formula & system & theory & static permittivity \\
\hline
cubic double perovskite Ba$_2$CaMoO$_6$ & +1.5% biaxial strain in the (001) plane & DFT (PBE) & 84 \\